Crystal & Space group & Case & Functional & Remark & Result \\
\hline
dissociation step *CHCCHCHCHC → *CHCCH + *CHCHC on the (211) facet of Rh & - & - & harmonic transition-state theory on RPBE//rev-vdW-DF2 & - & log10 of the forward rate constant in s⁻¹ at 200 °C -1.0; log10 of the forward rate constant in s⁻¹ at 300 °C 1.5; log10 of the forward rate constant in s⁻¹ at 400 °C 3.3; 300 °C reverse rate constant per site at unit coverages, log10(k/s⁻¹) 0.8 \\
thermal ALD of Ru on Ru(0001) from Ru(acac)3, then H2 & - & doses: 10 Pa for 2 s then 100 Pa for 10 s, with 5 s purges, acac: acetylacetonate & a mean-field microkinetic model on rev-vdW-DF2 (worse than guessing on published processes) & this model missed its lab check; the model has no sink for the precursor's carbon, so any that stays limits growth; no growth of Ru, with solid C favoured; that may be false, as this functional puts deposition too far uphill; not yet steady & net areal density of Ru atoms added per cycle at 100 °C 0.0066 atoms/nm² \\
α-cristobalite SiO2(101) with 4.9 single silanols per nm² & - & O atom (in C4H12NO3Si; bonded to H and O; accepting 2 H bonds from O, donating an H bond to O) of the adsorbed product of the step O-SiMe2(NMe2)* + O3 → O-SiMe2(NMeCH2-OOOH)* (earlier: SiMe2(NMe2)2 binds at O-H and loses NMe2 as HNMe2), coverage 0.61 per nm² & r²SCAN on r²SCAN+rVV10 geometries & the product may have lower forms & initial-state Bader charge of O (no core hole) -0.66 e \\
nitrogen-on-oxygen substitutional defect in amorphous indium-gallium-zinc oxide (In:Ga:Zn molar ratio of 4:2:3) & - & original site bonds O–Ga 1.83 Å, O–Zn 2.03 Å, O–In 2.18 Å, E$_F$ = E$_{CBM}$, chemical potentials from ½N$_2$ and ½O$_2$ & DD-PBE0 & a learned potential made the glass; not checked against measurements, and a related check on crystals missed; a single hole may be bound too weakly; one site in one model & formation energy in charge state 0 4.40 eV \\
Al$_2$O$_3$ in the amorphous state & - & one Kr atom & transition-state theory on rev-vdW-DF2 on r²SCAN+rVV10 geometries & not checked against measurements; a learned potential made the glass; uncertain by an order of magnitude or more; a real film may be far more permeable; in some cells the gas only turns or shifts at the saddle, or one of the path's saddles is unconfirmed, so the barrier may be too low, or a lower path may be missing, or the top is approximate, as no saddle converged & median log10 gas permeability over 5 cells (mol·m⁻¹·s⁻¹·Pa⁻¹, dilute limit, 25 °C) -120.9; median log10 gas permeability over 5 cells (mol·m⁻¹·s⁻¹·Pa⁻¹, dilute limit, 200 °C) -81.6; median log10 gas permeability over 5 cells (mol·m⁻¹·s⁻¹·Pa⁻¹, dilute limit, 400 °C) -61.7 \\
in-plane V_Te–V_Te complex in freestanding single-layer 2H-MoTe$_2$ & - & - & DFT-HSE06 & a charge is only barely stable & most positive thermodynamically stable charge 1 e; q$_{min}$ (stable charge states) -2 e \\
hydroxylated monoclinic HfO2(-111), with 2.3 terminal OH and 2.3 bridging OH per nm² & - & O atom (in C6H18HfN3O3; bonded to C, O and Hf) of the adsorbed product of the step O-Hf(NMe2)3* + O3 → O-Hf(NMe2)2(NMeCH2-OOOH)* (earlier: Hf(NMe2)4 binds at O-H and loses NMe2 as HNMe2), coverage 0.76 per nm² & r²SCAN+rVV10 & the product may have lower forms & bonded O–C distance 1.45 Å; internuclear distance of the oxygen-oxygen bond 1.49 Å; bonded O–Hf distance 2.36 Å; Δz above the uppermost heavy atom of the adsorbate-free surface 1.8 Å \\
InGaZnO$_4$ in the amorphous state & - & Zn atom (with a share of the trapped electrons; neighbours O at 2.00, 2.11 and 2.12 Å; nearest metal Zn at 2.53 Å; 1.54 Å from the defect) at an O vacancy holding one H (charge -1; as H on metal; the missing O was bonded to 3 In and 1 Zn; nearest metals Zn at 1.5 Å, Zn at 1.7 Å, Zn at 1.8 Å, Zn at 2.4 Å and Zn at 3.2 Å) & DFT-r2SCAN & a learned potential made the glass; metals trap two of the electrons, and in HSE06 such forms are almost never as stable as charge +1; includes a lasting rearrangement of the glass & excess s-electron population in the atomic sphere over that of the same atom in the absence of the defect 0.06 \\
gaseous TiCpBr2⁻ & - & triplet, anion of: dibromo(cyclopentadienyl)titanium & B2GP-PLYP-D3(BJ)//ωB97X-D3(BJ) & the singlet is spin-contaminated, so the true gap is probably about twice this & S–T gap E$_{singlet}$ − E$_{triplet}$ (without ZPVE) 0.32 eV \\
surface reaction of acac ligands with adsorbed H$_2$O to adsorbed Hacac and OH on Mo(111) & - & Hacac: acetylacetone (enol), acac: acetylacetonate & r²SCAN+rVV10//rev-vdW-DF2 & not checked against measurements & reaction energy relative to isolated adsorbed species, without coadsorbate interactions -0.03 eV \\
Ge-Ge bond cleavage by H$_3$PO$_4$ in the germanium cluster model GeH$_2$(GeH$_3$)-GeH$_3$ in water & - & reactants plus 3 explicit H2O, etchant conc. 1 M, direct non-adduct route & LC-ωPBE-D3(BJ)/SMD//B3LYP-D4 & this method missed its lab check; ωB97M-V's barriers for Ge and SiGe are far above those from measured etch rates & Gibbs free energy barrier at 25 °C (largest rise from the reactants or any preceding minimum) 180.6 kJ/mol; log10 of the per-bond transition state theory rate in s⁻¹ at 25 °C in 1 M etchant -18.9 \\
F/Si(100)-(2×1) with F-Si-Si-F dimers & - & etch step (*Si)2(*SiF)Si• + NF3(g) → (*Si)2(*SiF)SiF + NF2(g) (the dangling bond taking F from NF3), periodic slab with a lateral area of 1.18 nm² & HSE06-D3(BJ)//r²SCAN+rVV10 & its k-points omit Γ, so the gap may be too wide & calculated initial thin-slab band gap including surface states 1.44 eV; highest occupied level of the slab relative to the vacuum level before reaction -6.73 eV; pre-reaction lowest unoccupied energy level of the slab with respect to vacuum -5.29 eV; calculated thin-slab bandgap (transition state, surface states included) 1.27 eV; calculated HOMO–LUMO gap of the thin slab after the step (including surface states, any gaseous product removed) 1.88 eV; highest occupied orbital energy ε$_{HOMO}$ of the slab relative to E$_{vac}$ (post-step, any volatile product removed) -7.14 eV \\
Li and In co-doped wurtzite ZnO (8.33% and 8.33% of cation sites, respectively) & - & stress-free, single Zn$_{40}$Li$_4$In$_4$O$_{48}$ special quasirandom structure, collective polarization reversal through the hexagonal-BN-like intermediate & DFT-r2SCAN & not checked against measurements & activation barrier for ferroelectric switching 74.0 meV per formula unit; relative energy of the reversed state (initial state = 0, dopants not redistributed) 0.4 meV per formula unit; P$_s$ along c (ΔP/2) 78.7 μC/cm² \\
F_i in a-In-Ga-Zn-O (In:Ga:Zn = 2:1:3) & - & charge -1, as a fluoride ion, with F bonded to Zn at 1.95 Å, Zn at 1.96 Å, In at 2.60 Å & DFT-r2SCAN & a learned potential made the glass & highest harmonic wavenumber of the defect with the host atoms frozen 453 cm⁻¹; Bader charge on that F atom -0.80 e \\
gaseous C4F5 (SMILES F[C]1C(F)=C(F)C1(F)F) & - & - & ωB97M-V//ωB97X-D3(BJ) & not checked against measurements & adiabatic ionization energy (AIE) 8.00 eV \\
the reaction BBB* → B2* + B* on Si-terminated IrSi(011) (axes b < a < c) & - & - & RPBE//rev-vdW-DF2 & the saddle has no imaginary mode on a rigid slab & transition-state energy relative to the adsorbed reactant 0.66 eV \\
gas-phase reaction TaCl2(OH)3 → TaCl(OH)3 + Cl & - & - & a collision-limit estimate on ωB97M-V//PBE0-D3(BJ) & not checked against measurements & common logarithm of an upper bound on the high-pressure-limit rate constant in s⁻¹ at 200 °C -27.9; common logarithm of an upper bound on the high-pressure-limit rate constant in s⁻¹ at 300 °C -19.9; common logarithm of an upper bound on the high-pressure-limit rate constant in s⁻¹ at 400 °C -14.3 \\
few-layer MoS$_2$ (N = 3) with an AbA-BcB-CaC stacking pattern & - & bottom-up stacking notation, uppercase anions & rev-vdW-DF2 with spin-orbit coupling & not checked against measurements & calculated VBM–CBM gap 1.03 eV \\
wurtzite ZnO with Mg on 50% of the cation sites & - & (0001) film at 0% biaxial strain, one quasi-random Zn24Mg24O48 cell & r²SCAN+rVV10 & this method missed its lab check & ε$_{xx}$^∞ (x ⊥ c) 3.40; ε$_{zz}$^∞ (z ∥ c) 3.47 \\
GaN (wurtzite), Sc content 25% of cation sites & - & ε = 0% (biaxial), (0001) film, Ga$_{36}$Sc$_{12}$N$_{48}$ SQS supercell, collective wurtzite-to-wurtzite inversion via the layered-hexagonal geometry & DFT-r2SCAN & - & P$_s$ along c (ΔP/2) 121.1 μC/cm² \\
a-InZnO (In:Zn = 2:1) & - & Zn atom (bonded to 5 O at 1.96 to 2.07 Å), quenched structure 2, no defects & r²SCAN with semicore states & such values missed their lab check; a learned potential made the glass & ⁶⁷Zn NMR quadrupolar coupling parameter C_Q 10.8 MHz \\
C11b WSi$_2$ (7 -5 10)/(3 -1 22) 64° asymmetric grain boundary & - & - & DFT-r2SCAN & a lower structure may exist & radius of the largest empty sphere, measured to the nearest nucleus 2.25 Å \\
beta-Si$_3$N$_4$ & P6$_3$/m & iron at the silicon position (Fe$_\text{Si}$), overall spin moment 5 μB when the defect charge is -1, 4 μB when it is -2 & DFT-r2SCAN & such values missed their lab check & lattice relaxation energy in charge state -1, starting from the relaxed structure of charge state -2 0.56 eV; mean number of phonons emitted (Huang–Rhys factor) on relaxing in charge state -1 from the charge -2 geometry 6.5; effective vibrational energy ħΩ of the charge -1 state along the -1/-2 configuration coordinate 73 meV; lattice relaxation energy in charge state -2, starting from the relaxed structure of charge state -1 0.54 eV; mean number of phonons emitted (Huang–Rhys factor) on relaxing in charge state -2 from the charge -1 geometry 6.4; effective vibrational energy ħΩ of the charge -2 state along the -1/-2 configuration coordinate 70 meV \\
reactant complex of the gas-phase reaction Hf(CH3O)(MeCp)2(CH3) + Si(OH)(NH2)3 → Hf(OSi(NH2)3)(CH3O)(MeCp)(CH3) + MeCpH & - & singlet; second reactant: a molecular model of a silanol on nitride; surface modeled: silicon nitride; MeCpH: 1-methylcyclopentadiene & ωB97X-D3(BJ) & - & H-C internuclear distance for the bond formed in going from reactants to products 3.07 Å; H-C MBO (bond formed on reaction) 0.00 \\
the 180° domain wall on (010) in polar orthorhombic (Pca21) Hf0.5Zr0.5O2 & - & with the tetragonal pattern reversed and the polar layers in register, which is locally Pbca, cations ordered in planes that alternate along c, at -2% biaxial strain across the polar axis & DFT-PBEsol & not checked against measurements & σ$_{DW}$ -59.7 mJ/m²; barrier for the whole wall to move one step with oxygen crossing the cation plane 185.0 mJ/m²; wall polarization change ΔP, with oxygen crossing the cation layer 131.6 μC/cm² \\
the aqueous conversion of [CoF3(OH)(H2O)2]⁻ (octahedral, singlet) to [CoF3(OH)]⁻ (tetrahedral, quintet) & - & balanced by liquid water & PBE0-D3(BJ)/SMD//B3LYP-D4 with no outer waters & not checked against measurements; a species may have a lower form & standard Gibbs energy difference (products − reactants) at 25 °C -74.1 kJ/mol \\
gas-phase dissociative electron attachment e⁻ + C2H3F → CH2=CF⁻ + H & - & parent molecule: fluoroethylene & PBE0-D3(BJ)//ωB97X-D3(BJ) & not checked against measurements & thermochemical threshold at 0 K 3.31 eV \\
gas-phase reaction GaCp3 → GaCp2 + Cp & - & - & a collision-limit estimate on ωB97M(2)//PBE0-D3(BJ) & not checked against measurements; a species has a lower, rearranged form & common logarithm of an upper bound on the high-pressure-limit rate constant in s⁻¹ at 200 °C -7.6; common logarithm of an upper bound on the high-pressure-limit rate constant in s⁻¹ at 300 °C -2.6; common logarithm of an upper bound on the high-pressure-limit rate constant in s⁻¹ at 400 °C 0.9 \\
reaction cyclo[C(CH2CH3)CH2CH2CHCH]* → EtCpH* + H* on Ru/Si-terminated CsCl-type RuSi(110) & - & EtCpH: 1-ethylcyclopentadiene & rev-vdW-DF2 & not checked against measurements & reaction energy relative to isolated adsorbed species, without coadsorbate interactions -0.02 eV \\